DD-PBE0 on HSE06 geometries run on beta-Ga2O3 in C2/m, Ca on Ga's site next to N on O's site, charge +3, spin 1/2, on the O site with 3 Ga at a mean 1.91 Å and the Ga site with 6 O at a mean 2.00 Å, about C1 symmetry, nucleus: Ga with 4 O at 1.78 to 2.02 Å, 2.76 Å from the atom with the most spin (remark: the isotropic part lacks core polarization) finished: gallium-69 contact hyperfine constant = 51.8 MHz, b(⁶⁹Ga) (axial hf term, A∥ = a + 2b) = 5.85 MHz
HSE06 run on cubic GaP, Cd at the Ga position neighboring O at the P position, charge -1, spin 1/2, about C3v symmetry, nucleus: Ga with 4 P at 2.36 to 2.37 Å, 7.9 Å from the atom with the most spin, mean of 6 alike (remark: this charge is never the stable one; probably depends on the cell's size; rough, as it's sensitive to the k-mesh; the isotropic part lacks core polarization) finished: gallium-69 contact hyperfine constant = 40.2 MHz, b(⁶⁹Ga) (axial hf term, A∥ = a + 2b) = 0.87 MHz
r2SCAN on HSE06 geometries run on wurtzite GaN in P63mc, Zn on Ga's site next to Zn on Ga's site, charge 0, spin 1, about Cs symmetry, nucleus: Ga with 4 N at 1.93 to 1.94 Å, 1.93 Å from the atom with the most spin (remark: probably depends on the cell's size; the isotropic part lacks core polarization; in a test radical the isotropic part was over 25% off the all-electron value) finished: gallium-69 contact hyperfine constant = -57.2 MHz, b(⁶⁹Ga) (axial hf term, A∥ = a + 2b) = 1.48 MHz
r2SCAN on HSE06 geometries run on ZB AsGa, B at the Ga position neighboring a vacancy on the As sublattice, charge 0, spin 1/2, about Cs symmetry, nucleus: Ga with 4 As at 2.44 to 2.49 Å, 3.9 Å from the atom with the most spin, mean of 2 alike (remark: this charge is never the stable one; the isotropic part lacks core polarization; in a test radical the isotropic part was over 25% off the all-electron value) finished: gallium-69 contact hyperfine constant = 62.7 MHz, b(⁶⁹Ga) (axial hf term, A∥ = a + 2b) = 1.59 MHz